Simulation summary

Task: estimate the r²SCAN result for Al5C3N in P6_3mc, hexagonal.
Answer: hydrostatic pressure coefficient of the energy gap -8.1 meV/GPa, computed hydrostatic deformation potential of the gap (dE_g/dlnV) 1.43 eV, computed rate of change of the minimum vertical gap with the natural logarithm of volume 1.29 eV and bulk modulus (K) 176 GPa

Task: estimate the r²SCAN result for ThCr2Si2-type RbCo2Se2.
Answer: hydrostatic pressure coefficient of the energy gap -12.3 meV/GPa, computed hydrostatic deformation potential of the gap (dE_g/dlnV) 0.49 eV, computed rate of change of the minimum vertical gap with the natural logarithm of volume 0.34 eV, volume scaling exponent of the magnetic moment 0.25 and bulk modulus (K) 39.9 GPa

Task: estimate the r²SCAN result for rubidium hypophosphite in Pnma, orthorhombic.
Answer: hydrostatic pressure coefficient of the energy gap 67.7 meV/GPa, computed hydrostatic deformation potential of the gap (dE_g/dlnV) -0.95 eV, computed rate of change of the minimum vertical gap with the natural logarithm of volume -1.31 eV and bulk modulus (K) 14.1 GPa

Q: What does r2SCAN+rVV10 give for Ag2Bi2Al2S3Cl8 in P-62c, hexagonal?
A: The hydrostatic pressure coefficient of the energy gap is -29.9 meV/GPa, the computed hydrostatic deformation potential of the gap (dE_g/dlnV) is 0.72 eV, the computed rate of change of the minimum vertical gap with the natural logarithm of volume is 0.72 eV and the bulk modulus (K) is 23.9 GPa.

Q: What does r2SCAN+U give for Na6Mn2V4O15 in P2/c, monoclinic?
A: The hydrostatic pressure coefficient of the energy gap is -51.4 meV/GPa, the computed hydrostatic deformation potential of the gap (dE_g/dlnV) is 3.28 eV, the computed rate of change of the minimum vertical gap with the natural logarithm of volume is 3.27 eV, the volume scaling exponent of the magnetic moment is -0.03 and the bulk modulus (K) is 63.9 GPa.

Task: estimate the r2SCAN+rVV10 result for NH4Gd(C2O4)2·H2O in P2/c, monoclinic.
Answer: hydrostatic pressure coefficient of the energy gap -64.7 meV/GPa, computed hydrostatic deformation potential of the gap (dE_g/dlnV) 1.88 eV, computed rate of change of the minimum vertical gap with the natural logarithm of volume 1.89 eV, volume scaling exponent of the magnetic moment 0.00 and bulk modulus (K) 29.1 GPa

Q: What does r²SCAN give for GaAl7N8 in Cm?
A: The hydrostatic pressure coefficient of the energy gap is 40.7 meV/GPa, the computed hydrostatic deformation potential of the gap (dE_g/dlnV) is -8.51 eV and the bulk modulus (K) is 209 GPa.

Task: estimate the r²SCAN result for β-Y2NCl3 in C2/m.
Answer: hydrostatic pressure coefficient of the energy gap -56.8 meV/GPa, computed hydrostatic deformation potential of the gap (dE_g/dlnV) 1.10 eV, computed rate of change of the minimum vertical gap with the natural logarithm of volume 0.60 eV and bulk modulus (K) 19.3 GPa

Task: estimate the r²SCAN result for Ba2Pd(AsO4)2 in C2/m, monoclinic.
Answer: hydrostatic pressure coefficient of the energy gap 19.7 meV/GPa, computed hydrostatic deformation potential of the gap (dE_g/dlnV) -1.10 eV, computed rate of change of the minimum vertical gap with the natural logarithm of volume -1.10 eV and bulk modulus (K) 55.9 GPa

Q: What does r2SCAN+rVV10 give for C5H9Br4FeN2 in P2_1, monoclinic?
A: The hydrostatic pressure coefficient of the energy gap is -40.8 meV/GPa, the computed hydrostatic deformation potential of the gap (dE_g/dlnV) is 0.40 eV, the computed rate of change of the minimum vertical gap with the natural logarithm of volume is 0.47 eV, the volume scaling exponent of the magnetic moment is 0.04 and the bulk modulus (K) is 9.8 GPa.

Q: What does r²SCAN give for MgZnO2 in P3m1, trigonal?
A: The hydrostatic pressure coefficient of the energy gap is 25.2 meV/GPa, the computed hydrostatic deformation potential of the gap (dE_g/dlnV) is -3.42 eV, the computed rate of change of the minimum vertical gap with the natural logarithm of volume is -3.42 eV and the bulk modulus (K) is 136 GPa.

Q: What does r2SCAN+rVV10 give for AgAl5Te8 in F-43m?
A: The hydrostatic pressure coefficient of the energy gap is 53.0 meV/GPa, the computed hydrostatic deformation potential of the gap (dE_g/dlnV) is -2.98 eV, the computed rate of change of the minimum vertical gap with the natural logarithm of volume is -3.57 eV and the bulk modulus (K) is 56.2 GPa.

Task: estimate the r2SCAN+rVV10 result for TeO2F2 in P4/mmm.
Answer: hydrostatic pressure coefficient of the energy gap -7.6 meV/GPa, computed hydrostatic deformation potential of the gap (dE_g/dlnV) 0.14 eV, computed rate of change of the minimum vertical gap with the natural logarithm of volume -0.14 eV and bulk modulus (K) 18.2 GPa

Q: What does r²SCAN give for beryllium diphosphide in P4_12_12, tetragonal?
A: The hydrostatic pressure coefficient of the energy gap is -16.9 meV/GPa, the computed hydrostatic deformation potential of the gap (dE_g/dlnV) is 1.48 eV, the computed rate of change of the minimum vertical gap with the natural logarithm of volume is 1.12 eV and the bulk modulus (K) is 87.2 GPa.

Task: estimate the r2SCAN+rVV10 result for Rb2MgBr4 in I4/mmm.
Answer: hydrostatic pressure coefficient of the energy gap 178 meV/GPa, computed hydrostatic deformation potential of the gap (dE_g/dlnV) -3.79 eV, computed rate of change of the minimum vertical gap with the natural logarithm of volume -3.76 eV and bulk modulus (K) 21.3 GPa

Q: What does r²SCAN give for NH4ZrSnF7 in Pmna, orthorhombic?
A: The hydrostatic pressure coefficient of the energy gap is -93.5 meV/GPa, the computed hydrostatic deformation potential of the gap (dE_g/dlnV) is 4.38 eV, the computed rate of change of the minimum vertical gap with the natural logarithm of volume is 4.23 eV and the bulk modulus (K) is 46.8 GPa.

Task: estimate the r2SCAN+rVV10 result for Cs2Se3 in Cmc2_1, orthorhombic.
Answer: hydrostatic pressure coefficient of the energy gap -18.6 meV/GPa, computed hydrostatic deformation potential of the gap (dE_g/dlnV) 0.27 eV, computed rate of change of the minimum vertical gap with the natural logarithm of volume -0.03 eV and bulk modulus (K) 14.3 GPa

Q: What does r²SCAN give for CsC2O2 in C2/m?
A: The hydrostatic pressure coefficient of the energy gap is -50.0 meV/GPa, the computed hydrostatic deformation potential of the gap (dE_g/dlnV) is 0.76 eV, the computed rate of change of the minimum vertical gap with the natural logarithm of volume is 0.23 eV and the bulk modulus (K) is 15.1 GPa.

Q: What does r²SCAN give for dysprosium stannate in Fd-3m, cubic (remark: 4f levels left out)?
A: The hydrostatic pressure coefficient of the energy gap is 37.2 meV/GPa, the computed hydrostatic deformation potential of the gap (dE_g/dlnV) is -7.08 eV, the computed rate of change of the minimum vertical gap with the natural logarithm of volume is -7.08 eV and the bulk modulus (K) is 190 GPa.

Q: What does r2SCAN+U give for cobalt gallate in P4_122, tetragonal?
A: The hydrostatic pressure coefficient of the energy gap is 25.0 meV/GPa, the computed hydrostatic deformation potential of the gap (dE_g/dlnV) is -5.19 eV, the computed rate of change of the minimum vertical gap with the natural logarithm of volume is -5.19 eV, the volume scaling exponent of the magnetic moment is 0.04 and the bulk modulus (K) is 207 GPa.

Task: estimate the r²SCAN result for Na2Se2O7 in P-1, triclinic.
Answer: hydrostatic pressure coefficient of the energy gap 25.8 meV/GPa, computed hydrostatic deformation potential of the gap (dE_g/dlnV) -0.74 eV, computed rate of change of the minimum vertical gap with the natural logarithm of volume -1.43 eV and bulk modulus (K) 28.7 GPa

Task: estimate the r²SCAN result for K3Nb3O6(BO3)2 in P31m, trigonal.
Answer: hydrostatic pressure coefficient of the energy gap -43.7 meV/GPa, computed hydrostatic deformation potential of the gap (dE_g/dlnV) 5.06 eV, computed rate of change of the minimum vertical gap with the natural logarithm of volume 5.44 eV and bulk modulus (K) 116 GPa

Q: What does r²SCAN give for K2BeF4 in Pnma?
A: The hydrostatic pressure coefficient of the energy gap is 181 meV/GPa, the computed hydrostatic deformation potential of the gap (dE_g/dlnV) is -6.45 eV, the computed rate of change of the minimum vertical gap with the natural logarithm of volume is -6.45 eV and the bulk modulus (K) is 35.6 GPa.

Task: estimate the r2SCAN+U result for MnAl2WO8 in Cmmm.
Answer: hydrostatic pressure coefficient of the energy gap 7.4 meV/GPa, computed hydrostatic deformation potential of the gap (dE_g/dlnV) -1.61 eV, computed rate of change of the minimum vertical gap with the natural logarithm of volume -1.61 eV, volume scaling exponent of the magnetic moment 0.42 and bulk modulus (K) 218 GPa

Task: estimate the r²SCAN result for Na2C3O2 in C2/c.
Answer: hydrostatic pressure coefficient of the energy gap -24.1 meV/GPa, computed hydrostatic deformation potential of the gap (dE_g/dlnV) 0.84 eV, computed rate of change of the minimum vertical gap with the natural logarithm of volume 0.69 eV and bulk modulus (K) 34.9 GPa

Q: What does r²SCAN give for Rb2SrV4O12 in P4/nbm?
A: The hydrostatic pressure coefficient of the energy gap is 45.1 meV/GPa, the computed hydrostatic deformation potential of the gap (dE_g/dlnV) is -2.00 eV, the computed rate of change of the minimum vertical gap with the natural logarithm of volume is -2.00 eV and the bulk modulus (K) is 44.5 GPa.

Q: What does r²SCAN give for Ba3Ga3TaSi2O14 in P321?
A: The hydrostatic pressure coefficient of the energy gap is 48.7 meV/GPa, the computed hydrostatic deformation potential of the gap (dE_g/dlnV) is -4.90 eV, the computed rate of change of the minimum vertical gap with the natural logarithm of volume is -4.92 eV and the bulk modulus (K) is 101 GPa.

Q: What does r2SCAN+U give for TlCo3O6 in C2/m, monoclinic?
A: The hydrostatic pressure coefficient of the energy gap is 30.0 meV/GPa, the computed hydrostatic deformation potential of the gap (dE_g/dlnV) is -4.09 eV, the computed rate of change of the minimum vertical gap with the natural logarithm of volume is -3.58 eV and the bulk modulus (K) is 136 GPa.

Q: What does r2SCAN+rVV10 give for C10H8Cl2CuN2 in P-1?
A: The hydrostatic pressure coefficient of the energy gap is -17.0 meV/GPa, the computed hydrostatic deformation potential of the gap (dE_g/dlnV) is 0.25 eV, the computed rate of change of the minimum vertical gap with the natural logarithm of volume is 0.44 eV, the volume scaling exponent of the magnetic moment is 0.02 and the bulk modulus (K) is 14.5 GPa.

Task: estimate the r²SCAN result for KYbO2 in P6_3/mmc, hexagonal.
Answer: hydrostatic pressure coefficient of the energy gap 2.0 meV/GPa, computed hydrostatic deformation potential of the gap (dE_g/dlnV) -0.18 eV, computed rate of change of the minimum vertical gap with the natural logarithm of volume -0.78 eV, volume scaling exponent of the magnetic moment 0.02 and bulk modulus (K) 90.5 GPa

Q: What does r2SCAN+rVV10 give for SbPO2F6 in P-1?
A: The hydrostatic pressure coefficient of the energy gap is -9.2 meV/GPa, the computed hydrostatic deformation potential of the gap (dE_g/dlnV) is 0.14 eV, the computed rate of change of the minimum vertical gap with the natural logarithm of volume is -0.23 eV and the bulk modulus (K) is 15.4 GPa.

Task: estimate the r²SCAN result for ScWN3 in P2_1/m, monoclinic.
Answer: hydrostatic pressure coefficient of the energy gap -7.6 meV/GPa, computed hydrostatic deformation potential of the gap (dE_g/dlnV) 1.06 eV, computed rate of change of the minimum vertical gap with the natural logarithm of volume -1.90 eV and bulk modulus (K) 140 GPa